r2SCAN meta-GGA gives Zr6Ir5Cu (Immm) a R(450 nm) of 37 %, a R(550 nm) of 48 %, a R(633 nm) of 58 % and a R(650 nm) of 59 %.
r2SCAN meta-GGA predicts that AgAu2In2 (Pmmn) has a R(450 nm) of 63 %, a R(550 nm) of 65 %, a R(633 nm) of 71 % and a R(650 nm) of 73 %.
r2SCAN meta-GGA gives ScMgIn2 (Cmcm) a R(450 nm) of 55 %, a R(550 nm) of 58 %, a R(633 nm) of 60 % and a R(650 nm) of 60 %.
r2SCAN meta-GGA predicts that NbVNiRh (Pmmm) has a R(450 nm) of 58 %, a R(550 nm) of 59 %, a R(633 nm) of 63 % and a R(650 nm) of 64 %.
r2SCAN meta-GGA predicts that Sr4PtAu3 (Pmm2) has a R(450 nm) of 37 %, a R(550 nm) of 37 %, a R(633 nm) of 40 % and a R(650 nm) of 40 %.
r2SCAN+rVV10 gives Th2IrI2 (C2/m) a R(450 nm) of 31 %, a R(550 nm) of 25 %, a R(633 nm) of 26 % and a R(650 nm) of 26 %.
r2SCAN meta-GGA gives Ti2Ni2CuAl5 (P4/mbm) a R(450 nm) of 45 %, a R(550 nm) of 53 %, a R(633 nm) of 61 % and a R(650 nm) of 62 %.
r2SCAN meta-GGA gives Nb5Bi4 (I4/m) a R(450 nm) of 47 %, a R(550 nm) of 49 %, a R(633 nm) of 52 % and a R(650 nm) of 53 %.
r2SCAN meta-GGA gives Y2RuIrGa (Imm2) a R(450 nm) of 47 %, a R(550 nm) of 46 %, a R(633 nm) of 50 % and a R(650 nm) of 50 %.
r2SCAN+rVV10 predicts that Ca2BiAs (P4/mmm) has a R(450 nm) of 31 %, a R(550 nm) of 63 %, a R(633 nm) of 70 % and a R(650 nm) of 70 %.
r2SCAN meta-GGA gives LaYAgZn (P4mm) a R(450 nm) of 55 %, a R(550 nm) of 52 %, a R(633 nm) of 56 % and a R(650 nm) of 56 %.
r2SCAN meta-GGA gives HfNi9Si2 (P4/mmm) a R(450 nm) of 54 %, a R(550 nm) of 60 %, a R(633 nm) of 66 % and a R(650 nm) of 66 %.
r2SCAN meta-GGA gives Sc3Hf2TiN6 (C2/m) a R(450 nm) of 14 %, a R(550 nm) of 43 %, a R(633 nm) of 72 % and a R(650 nm) of 74 %.
r2SCAN meta-GGA predicts that BaNi4Si12 (Im-3) has a R(450 nm) of 61 %, a R(550 nm) of 56 %, a R(633 nm) of 60 % and a R(650 nm) of 59 %.
r2SCAN meta-GGA predicts that Y6CO2N2 (C2/m) has a R(450 nm) of 22 %, a R(550 nm) of 27 %, a R(633 nm) of 32 % and a R(650 nm) of 33 %.
r2SCAN meta-GGA predicts that Sr3Ni4Sn4 (Immm) has a R(450 nm) of 41 %, a R(550 nm) of 51 %, a R(633 nm) of 51 % and a R(650 nm) of 53 %.